Computed values

## monoclinic hafnium(IV) oxide, N–Sn defect pair (Nᵢ–Sn_Hf), charge 0, at a 3-fold site of O, C1 symmetry
DFT (r2SCAN) results
nitrogen–oxygen bond distance in the defect center: 1.332 angstrom
total spin magnetic moment: 1 μ_B